1. defect chalcopyrite CdIn2Te4: HSE calculated minimum direct band gap 1.67 eV; vs expt.: smallest direct gap = 1.25 eV (293 K, unpolarized, optical absorption)